We ran PBE0-1/3 on orthorhombic Zn$_{2}$PtO$_{4}$ in Cmmm and found that its computed band gap is 4.73 eV. When monoclinic ordered NbMo$_{0.5}$W$_{0.5}$Se$_{4}$ in Pm (-2% biaxial strain in the (001) plane) is calculated with r²SCAN+D3(BJ), the computed band gap is 0.00 eV. When orthorhombic VTe in Cmcm (-2% biaxial strain in the (001) plane) is calculated with HSE12s, the computed band gap is 0.88 eV. We ran TM on trigonal In$_{3}$Al$_{3}$P$_{5}$Sb in P3m1 (+3% biaxial strain in the (10-10) plane) and found that its computed band gap is 0.00 eV.